Computed values

PBEsol gives Ba$_2$NbO$_4$ [I4/mmm, No. 139] a frequency of the lowest Γ-point optical mode (negative values denote imaginary frequencies) of 90.76 cm⁻¹.

r2SCAN gives BCo$_2$In$_2$La [P4/mmm, No. 123] (remark: without LO-TO splitting) a highest Γ-point phonon frequency of 431 cm⁻¹.